| crystal | space group | system | method | remark | result |
|---|---|---|---|---|---|
| the gas-phase reaction [BCl2I]2 → 2 BCl2I | - | - | ωB97M-V//PBE0-D3(BJ) | not checked against measurements; the dimer is a loose pair | Δ_dissH(298 K) 12.3 kJ/mol; Gibbs free energy of reaction at 298 K and 1 bar -33 kJ/mol; Gibbs free energy of reaction at 500 K and 1 bar -70 kJ/mol; Gibbs free energy of reaction at 700 K and 1 bar -107 kJ/mol |
| amorphous In-Ga-Zn oxide (In:Ga:Zn = 4:1:1) | - | O atom (neighbours Zn at 1.92 Å (which has 4 O), In at 2.16 Å (6 O), In at 2.17 Å (6 O), In at 2.24 Å (5 O)), defect-free, quenched sample 4, 1 eV broadening, energy scale calibrated to ZnO's measured peak | r2SCAN with a full core hole | not checked against measurements; a learned potential made the glass | cross section at the 1st of 3 maxima in the O K-edge NEXAFS spectrum 1.01 Mb; O K-edge XANES peak height (absolute cross section, 2nd of 3 peaks) 0.90 Mb; maximum cross-section of the 3rd of 3 peaks in the O K-edge absorption spectrum 0.89 Mb |
| gaseous SeEtCl | - | name: chloro(ethyl)selenium | B2GP-PLYP-D3(BJ)//ωB97X-D3(BJ) | not checked against measurements; spin-contaminated | anion VDE 2.91 eV |
| a Ga dangling bond (backed by three N) near the interface of Al2O3 on Al0.25Ga0.75N(0001) | - | 0.9 Å into the Al0.25Ga0.75N from interface 1, the Ga face, (0001), of Al0.25Ga0.75N against Al2O3, total charge 0, reaction: Ga• + HF → Ga-F + H | r2SCAN+rVV10 + transition-state theory with a kT/h prefactor | one path at one site in one model; the released atom ends up bonded, not free; the reactants have a lower arrangement; not checked against measurements | decadic logarithm of the forward rate constant in 1/s, corrected for zero-point energy, at 125 °C 5.5; decadic logarithm of the forward rate constant in 1/s, corrected for zero-point energy, at 400 °C 8.8 |
| the gas-phase dissociative ionization e⁻ + HfF2Cl2 → HfFCl2⁺ + F + 2 e⁻ | - | - | PBE0-D3(BJ)//ωB97X-D3(BJ) | not checked against measurements | E_th (thermochemical, 0 K) 14.58 eV |
| B-doped layered hexagonal Ga₀.₇₅Sc₀.₂₅N (8.33% of cation sites, layers held flat) | - | fully relaxed, single Ga₃₂Sc₁₂B₄N₄₈ SQS | r2SCAN | not checked against measurements | total energy relative to the wurtzite structure 261.2 meV per formula unit |
| Mo at an Ir site in a-Ir₄₅Ta₅₅ | - | site average | RPBE on r2SCAN geometries | the same calculation in r2SCAN missed its lab check; a learned potential made the glass; some hops end in hardly any well; only 2 sites gave a value; sites were chosen for an easy hop of the host's atom | ΔQ relative to Ir self-diffusion (ΔE_m − E_b, vacancy mechanism, E_b > 0 for attraction) -0.12 eV |
| o-ZrO₂ (Pca2₁, polar) | - | (111)-oriented film under 0% epitaxial (biaxial) strain, coherent switching in which polar and spacer layers interchange | LDA | the same calculation in r2SCAN+rVV10 missed its lab check; real films switch at far lower fields | ideal coercive field from the steepest point of the switching energy profile, forward 11.1 MV/cm; backward intrinsic coercive field (maximum-slope estimate from the switching path) 11.1 MV/cm |
| gaseous MoCl4(NH2)⁻ | - | triplet, anion of: amidotetrachloromolybdenum | ωB97X-D3(BJ) | - | zero-point energy 0.851 eV; lowest normal-mode frequency (harmonic) 80 cm⁻¹; max. harmonic vib. freq. 3692 cm⁻¹ |
| gas-phase silylation reaction RuCl₂(CO)₃ + Si₂H₆ → Ru(SiH₃)Cl(CO)₃ + SiH₃Cl | - | - | PBE0-D3(BJ)//ωB97X-D3(BJ) | not checked against measurements | heat of reaction ΔH at 298 K -115.2 kJ/mol |
| Al(C2H5)2F adsorbed on Al-terminated RuAl(100) | - | - | optB88-vdW//rev-vdW-DF2 | the same calculation in rev-vdW-DF2 missed its lab check | ΔE_ads (negative for stable adsorption) -2.13 eV; formation energy ΔE_f with respect to solid aluminum and gaseous CH₄, HF and H₂ -0.87 eV |
| P substituting for one Ni atom at a depth of 5.0 Å in Ni/Si-terminated NiSi(010) | - | lattice constants ordered b < a < c | BEEF-vdW on rescaled rev-vdW-DF2 geometries | the same calculation in rev-vdW-DF2 missed its lab check on pure metals | E_f(P_Ni) vs. PH₃(g) − 3/2 H₂(g) and FM solid Ni 2.71 eV |
| gas-phase dissociation SiMe3(NHMe) → SiMe3 + NHMe | - | - | B2GP-PLYP-D3(BJ)//ωB97X-D3(BJ) | not checked against measurements | bond dissociation energy at 0 K 4.31 eV |
| hexagonal PdBi | P6₃/mmc | at the r2SCAN equilibrium geometry | HSE06 | - | ballistic conductance per unit area across the (0001) plane 0.693 ×10¹⁵ S/m²; ballistic conductance per unit area across the (101̄0) plane 0.742 ×10¹⁵ S/m²; ballistic conductance per unit area across the (112̄0) plane 0.771 ×10¹⁵ S/m²; ballistic conductance per unit area across the (101̄1) plane 0.723 ×10¹⁵ S/m² |
| α-quartz SiO₂ | P3₂21 | Va_O-S_O pair, overall spin moment 0 μB when the defect charge is 0, 1 μB when it is -1 | HISS | the same atoms are lower as another defect; this method missed its lab check | acceptor ionization energy (0/−) 8.44 eV; (0/−) acceptor level below the conduction band 0.53 eV |
| cubic NiAl | Pm3̄m | free-standing (100) slab, 0.72 nm thick,, thickness 5 atomic layers, two Al-terminated surfaces, plus an ordered top-side H adlayer, areal density 6.1 at./nm², T = 300 K, I ∥ [010] | r2SCAN | not checked against measurements; for the clean film: a slightly lower magnetic state may exist | G_bal/G_bal,clean along the same crystal direction 0.631 |